RPBE//rev-vdW-DF2 predicts that atomic O on O-precovered Ru(101̄5) (5.9 O/nm²) (in-plane cell area 1.69 nm²) (remark: the same calculation in rev-vdW-DF2 missed its lab check on clean surfaces; the search may have missed a lower arrangement of the layer) has a formation energy (reference species: H₂O(g), H₂(g)) of 0.41 eV.